wurtzite zinc(II) oxide [P6$_3$mc, No. 186], tin–silver complex ($\mathrm{Sn_{Zn}}$–$\mathrm{Ag_{Zn}}$), charge +2, spin 1/2, about C1 symmetry, nucleus: Zn with 4 O at 1.96 to 1.98 Å, 3.47 Å from the atom with the most spin by PBEsol on HSE06 geometries (remark: the isotropic part lacks core polarization) => ⁶⁷Zn Fermi contact parameter a -4.43 MHz, ⁶⁷Zn anisotropic hyperfine constant b (A∥ = a + 2b) -1.38 MHz